Formula & Space group & Case & Method & Remark & Substitution energy [eV] \\
\hline
LiMn3S4F2 & P-3m1, no. 164 & chlorine at the sulfur position (3-fold site), 1 out of 12 & mBEEF & doubtful: it includes the strain energy of another functional's geometry & -0.55 \\
Ir3Zn7 & P-1, no. 2 & aluminum at the zinc position (site 4 of 4), 1 out of 21 & SCAN+rVV10 & doubtful: it includes the strain energy of another functional's geometry & -0.75 \\
La2Ru2CGe2 & C2/m, no. 12 & calcium at the lanthanum position, 1 out of 8 & HSE06 & - & 0.94 \\
Ba2VS4 & P2_1/m, no. 11 & indium at the vanadium position, 1 out of 4 & r2SCAN & - & 1.08 \\
Hf5N4 & R-3m & Zr substituting for Hf (site 1 of 3), 1 in 20 & PBEsol & - & -0.13 \\
GaAlBi2 & R3m & Te substituting for Bi (next to 3 Al and 1 Ga), 1 in 14 & PET-OMat-S (machine-learned potential) & - & -0.67 \\
PbSn2HgTe4 & Pmmm, no. 47 & antimony at the tin position, 1 out of 8 & r2SCAN & doubtful: the cells may differ in a second way, such as a distortion that only some of them made, so their differences needn't come from the stated change & 0.49 \\
ferroelectric LiNbO3 & R3c & Ca substituting for Li, 1 in 8 & MACE-MPA-0 (machine-learned potential) & - & -2.40 \\
Ru2Ge3 & P-4c2, no. 116 & sulfur at the germanium position (5-fold site), 1 out of 24 & vdW-DF-cx & doubtful: it includes the strain energy of another functional's geometry & 1.32 \\
zircon-type scandium vanadate & - & platinum at the scandium position, 1 out of 6 & optPBE-vdW & doubtful: it includes the strain energy of another functional's geometry & 10.74 \\
AgAlSTe & I2_12_12_1, no. 24 & bromine at the tellurium position, 1 out of 8 & r2SCAN & - & 0.74 \\
Cu2SiTe4 & P-42m & Al substituting for Cu, 1 in 8 & HSE06 & doubtful: the cells may differ in a second way, such as a distortion that only some of them made, so their differences needn't come from the stated change & -1.79 \\
RbLiZnO2 & C2/m & Mg substituting for Zn, 1 in 6 & HSE06 & - & -2.03 \\
HfTe3 (hafnium tritelluride) & P2_1/m, no. 11 & bismuth at the hafnium position, 1 out of 8 & MACE-MPA-0 (machine-learned potential) & doubtful: it includes the strain energy of another functional's geometry & 2.55 \\
Ga5AlP4As2 & Pm & Si substituting for P (site 1 of 4), 1 in 8 & vdW-DF3-opt2 & doubtful: it includes the strain energy of another functional's geometry & 1.60 \\
Y2Pt3Pd3 & Pmmm, no. 47 & zinc at the platinum position (site 3 of 3), 1 out of 12 & HSE06 & - & -0.19 \\
D019 Fe3Ga & - & manganese at the iron position, 1 out of 18 & MACE-MPA-0 (machine-learned potential) & - & 0.02 \\
In2AsSb & Pm, no. 6 & tin at the antimony position (site 3 of 3), 1 out of 6 & SevenNet-0 (machine-learned potential) & - & 0.41 \\
Mg12AuIn3 & P4/mmm, no. 123 & cadmium at the indium position (site 1 of 2), 1 out of 6 & MACE-MPA-0 (machine-learned potential) & - & 0.04 \\
ZnIr2Te4 & I4_1/amd, no. 141 & gallium at the zinc position, 1 out of 4 & LDA & doubtful: it includes the strain energy of another functional's geometry & 0.14 \\
Sr2SnO4 & P42/ncm & Cr substituting for Sn, 1 in 4 & r2SCAN & - & -0.82 \\
HfPtNi4 & F-43m & Co substituting for Pt, 1 in 4 & HSE06 & doubtful: the cells may be in different spin or electronic states, so their differences needn't come from the stated change & -0.84 \\
Zr8C5N3 & R-3m, no. 166 & boron at the carbon position (site 2 of 3), 1 out of 10 & r2SCAN & - & 1.03 \\
ZnGePAs & Cc, no. 9 & selenium at the phosphorus position, 1 out of 8 & HSE06 & doubtful: it includes the strain energy of another functional's geometry & 0.81 \\
rhombohedral KNbO3 & R3m & Pb substituting for Nb, 1 in 7 & PBEsol & - & 8.59 \\
Ca2MgRuO6 & C2/m, no. 12 & strontium at the magnesium position, 1 out of 4 & BEEF-vdW & doubtful: it includes the strain energy of another functional's geometry & 1.26 \\
ST12 germanium & - & substitutional zinc (site 1 of 2), 1 out of 48 & r²SCAN+rVV10 & - & 1.39 \\
Sr2Ca6Ir & Fm-3m, no. 225 & zirconium at the calcium position, 1 out of 24 & PBEsol & - & 1.15 \\
Ta6VRu & I4/mmm & Fe substituting for Ru, 1 in 4 & r2SCAN & - & 1.61 \\
CaZrIr4Si4 & P4/mmm, no. 123 & bismuth at the silicon position (site 2 of 2), 1 out of 16 & LDA & doubtful: it includes the strain energy of another functional's geometry & 3.40 \\
M'-YTaO4 & P2/c & Sc substituting for Y, 1 in 4 & PBEsol & - & 0.89 \\
A15 Mo3Ir & - & indium at the iridium position, 1 out of 8 & LDA & doubtful: it includes the strain energy of another functional's geometry & 1.17 \\